Calculated properties

Task: estimate the r2SCAN result for Cu₂Ge₄Pd₂Sr₃ in Immm, no. 71.
Answer: mean Bader charge (Sr) 1.40 e, mean Bader charge (Pd) -0.60 e, mean Bader charge (Cu) -0.43 e and mean Bader charge (Ge) -0.53 e